Simulation summary

* chlorine at an interfacial interstitial position in the NiSi(100)/Si(111) contact, 1.3×10¹⁴ per cm²: DFT-r2SCAN (remark: another sort of site lies lower; the contact is strongly strained; a lone dopant may differ; an idealized interface; this method failed its lab check) energy of the interstitial configuration in the interior of silicon, measured from the primary interface site 1.41 eV, energy change on moving from the main interface site to an interstitial site in the interface 0.00 eV, energy with respect to the main interfacial site when replacing Si in the first atomic layer of silicon -0.66 eV, interstitial site energy in the bulk-like region of NiSi, referenced to the main interfacial site 3.44 eV, relative energy (Si site in bulk-like NiSi vs. main interface site) 1.35 eV
* Se in place of N at the interface of Pt(311) on GaN(10-10), 2.02×10¹⁴ per cm²: DFT-HSE06 (remark: a lone dopant may differ; an idealized interface; the same calculation in r2SCAN failed its lab check on Si and Ge) relative energy (N site in bulk-like GaN vs. main interface site) 3.20 eV, energy relative to the main interface site (N site, third atomic layer of GaN) 1.18 eV, ΔE vs. main interface site (N site, GaN atomic layer 1) 0.00 eV
* Cl_i at the In<sub>0.5</sub>Al<sub>0.5</sub>As/InP(001) heterointerface, 1.43×10¹⁴ per cm²: DFT-r2SCAN (remark: a nearly equal site gives another shift) interstitial site energy in the bulk-like region of InP, referenced to the main interfacial site 0.73 eV, energy change on moving from the main interface site to an interstitial site in the interface 0.00 eV, interstitial site energy in the bulk-like region of In<sub>0.5</sub>Al<sub>0.5</sub>As, referenced to the main interfacial site -0.09 eV
* In<sub>0.25</sub>Ga<sub>0.75</sub>As/GaAs(001) heterojunction with an interfacial P_As defect, 1.56×10¹⁴ per cm²: DFT-r2SCAN relative energy (As site in bulk-like GaAs vs. main interface site) 0.01 eV, energy change on moving the impurity from the main interface site to the arsenic site in the eighth atomic layer of GaAs 0.01 eV, energy to move the impurity from the main interface site to the As site in the fourth atomic layer of GaAs 0.01 eV, energy at the As site in the second atomic layer of GaAs relative to the main interface site 0.01 eV, ΔE vs. main interface site (As site, In<sub>0.25</sub>Ga<sub>0.75</sub>As atomic layer 1) 0.00 eV, relative energy (As site in bulk-like In<sub>0.25</sub>Ga<sub>0.75</sub>As vs. main interface site) 0.00 eV